DFT results

optB88-vdW//rev-vdW-DF2 run on AlH3(N(CH3)3) adsorbed on Mo(110) precovered with 5.3 Br per nm², slab cell with a surface area of 1.12 nm² (remark: the same calculation in rev-vdW-DF2 missed its lab check on clean surfaces; the layer rearranges into a higher form than its reference, and a lower one may exist; it may split as it lands; an adsorbed state may be short-lived) finished: shift in adsorption energy vs. the clean surface (positive if weaker) = 0.63 eV
r2SCAN+rVV10//rev-vdW-DF2 run on N2O adsorbed on Ru(0001) with a precoverage of 7.9 CO nm⁻², slab cell with a surface area of 1.02 nm² (remark: the same calculation in rev-vdW-DF2 missed its lab check on clean surfaces; an adsorbed state may be short-lived) finished: shift in adsorption energy vs. the clean surface (positive if weaker) = 0.39 eV